DFT results

GGA-PBEsol gives the TaGaAs (001) surface [#5] (d_slab = 18.0 Å) a work function of 4.21 eV.

DFT-LDA predicts that BaZrAg₂Sb₄ [#99] (remark: doubtful) has a density of states within about 0.4 eV of the Fermi level of 0.365 states/eV per atom.